In the lab, GaN (P63mc) shows an ionisation energy of 7.5 eV (p-type; sum of electron affinity and band gap). Calculations on the (10-10) surface of GaN (gallium nitride) (film 5.5 angstroms in thickness) with PBE0@PBE yield an IP of 7.0 eV.

With DFT (LDA), we obtain for GaB3P4 (P-43m) an arithmetic mean of the Voigt and Reuss shear moduli of 117.8 GPa, a VRH-averaged elastic modulus E of 277.5 GPa, an elastic modulus C11 of 271.4 GPa, an elastic modulus C12 of 79.37 GPa, an elastic modulus C44 of 135.1 GPa and a Poisson's ratio (Voigt–Reuss–Hill average) of 0.177.

Calculations on the (11-20) surface of rhombohedral Al5PAs4 (R3m) (film 6.0 angstroms in thickness) with MS2 (remark: doubtful: it includes the strain energy of another functional's geometry) yield a surface formation energy of 1.0 J m-2.

Calculations on a neutral Ta monovacancy in trigonal TaMoS3Te (P3m1) (relative to the pure elements, supercell of 24 atoms) with PBE+D3(BJ) yield a defect formation enthalpy ΔHf of 5.7 eV.

With DFT (r2SCAN), we obtain for the (101) surface of tetragonal Cd (cadmium) (I4/mmm) (film 13.9 angstroms in thickness) a D(E) averaged from about 0.2 eV below to about 0.2 eV above EF of 0.388 states/eV per atom.

Calculations on a neutral Pb monovacancy in monoclinic PbCdBr4 (P2/m) (24-atom supercell) with DFT (LDA) yield a M_tot per cell of 0.000 Bohr magnetons and a largest local spin magnetic moment μ_spin of 0.000 Bohr magnetons.

With DFT (PBE), we obtain for Hf2ZrTiCu4Si8 (I4mm) a ρ of 6.729 g/cm³, an average nearest-neighbor distance of 2.527 Å, a lattice parameter along the a axis of 5.197 Å, a c lattice constant of 17.81 Å, a mean nearest-neighbour (NN) distance of zirconium for a coordination number of 12 of 2.818 Å and a mean nearest-neighbour (NN) distance of titanium for a coordination number of 12 of 2.804 Å.

Calculations on a nanosheet of 6H-cadmium iodide (P-3m1) (4 layers thick) with r²SCAN+rVV10 yield an E_vac − E_CBM of 4.0 eV.

With PET-OMat-S (machine-learned potential), we obtain for Sb substituting for Te in rock-salt SrTe (Fm-3m) (1 in 16) a substitution energy E_sub of 2.1 eV.

Calculations on cubic Mg2PbO4 (Fd-3m) with DFT (LDA) yield a me* of 0.19 m0.

With DFT (r2SCAN), we obtain for the (010) surface of monoclinic Al4PAsSb2 (Cm) (film 6.2 angstroms in thickness) a surface formation energy of 0.7 J m-2.

Calculations on phenacite-type germanium nitride with optB86b-vdW yield a theoretical largest gap near EF of 1.707 eV and a theoretical energy of the lowest unoccupied state relative to the highest occupied state of 1.707 eV.